DFT results

DFT-r2SCAN gives ordered Ba₀.₅Sr₀.₅Au₂AlSn (space group No. 74) a V/N of 23.8 Å^3/atom.
DFT-HSE06 predicts that a Nᵢ⁰ center in YTe₂ (space group No. 129) (calculated in a cell of 24 atoms) (remark: doubtful) has a N(E) within ~0.4 eV of E_F of 0.296 states/eV per atom.
HSEsol predicts that a sheet of InGaSe3 (space group Cmc21) (2 layers) has an ionization potential (IP) of 6.73 eV.
DFT-PBEsol gives Zr6B3N2 (space group C2/m) a formation energy of -1.04 eV/atom.
PET-OMat-S (machine-learned potential) gives Co₂NiPd₂Pt₅Cu₆ (space group No. 1) a G_VRH of 57.04 GPa, an isotropic Young's modulus in the Voigt–Reuss–Hill (VRH) scheme of 154.5 GPa, an ω_max(Γ) of the simulation cell of 250.7 1/cm, a mixing energy relative to Co₂Ni₃Pt₅Cu₆ and Co₂Pd₃Pt₅Cu₆ in the P1 structure of 9.828 meV atom⁻¹, an isotropic Poisson ratio (VRH) of 0.354 and a polycrystalline longitudinal elastic wave velocity v_l of 4.322 km/s.
LAK gives Rb3K3Cd6As4P2 (space group C2/m) (remark: doubtful: it includes the strain energy of another functional's geometry) a formation energy of -0.51 eV/atom.
SevenNet-l3i5 (machine-learned potential) gives Ta₆Ag₃Au (space group No. 38) a B_0 of 143 GPa.
MS-B86bl predicts that a slab cut parallel to the (110) plane of Li₂CdSb (thickness: approx. 7 Å) has a workfunction of 3.74 eV.
DFT-r2SCAN gives In2GaAlP4 (space group Amm2) a lattice parameter along the a axis of 4.011 Å, a unit-cell parameter b of 8.019 Å and a lattice constant c of 11.41 Å.
DFT-HSE06 predicts that the (100) facet of GaB₄As₅ (space group No. 44) (d_slab = 3.5 Å) has a CBM depth below vacuum of 3.84 eV.
r²SCAN+D3(BJ) gives a sheet of Ti2Pt3Se10 (space group C2/m) (1 layer) a CBM depth below vacuum of 5.01 eV.
DFT (LDA) gives an Au_Cu center in stannite-type Cu₂HgSnSe₄ (sublattice concentration 1/8) (remark: doubtful: it includes the strain energy of another functional's geometry) an energy of substitution of 0.71 eV.
r²SCAN+rVV10 gives a Va_Ni⁰ center in VNi (space group No. 129) (calculated in a cell of 32 atoms) a N(E) within ~0.4 eV of E_F of 0.880 states/eV per atom.
TM gives the (110) surface of HfZrBi (space group I4mm) (13.2 Å film) a N(E) within ~0.2 eV of E_F of 1.092 states/eV per atom.
DFT-r2SCAN gives the (11-20) surface of Ti3WAl2C2 (space group P3m1) (6.0 Å film) a N(E) within ~0.2 eV of E_F of 0.561 states/eV per atom.
v2-sregTM predicts that CmPt₂ (space group No. 227) has a N(E) within ~0.4 eV of E_F of 0.527 states/eV per atom, a spin polarization near E_F of 2.12 % and a maximum site-projected spin moment of 6.669 μ_B.